First-principles data

We ran HISS on AlIn₄PAs₄ (100) [#119] (6.3 Å thick film) and found that its electron affinity χ is 4.48 eV.